Crystal  Symmetry  Case  Theory  Calculated direct band gap [eV]  experiment
w-AlN  -  under 20 GPa pressure  DFT (LDA)  5.041  AlN (wurtzite, P63mc) at ambient pressure: band gap 6.0 eV (300 K)
wurtzite BeTe  -  -  DFT-HSE06  3.544  BeTe (zinc blende, F-43m): smallest direct gap 4.1 eV (300 K, optical reflection)
hexagonal SiSn  P-6m2  ε_biax = -1.6% in the (0001) plane  GW (G₀W₀@PBE)  0.765  -
zinc-blende GaAs  F-43m  +1.5% uniaxial strain along [001]  GW (G₀W₀@PBEsol)  1.100  unstrained GaAs (cubic, F-43m): band gap 1.4 eV (298 K)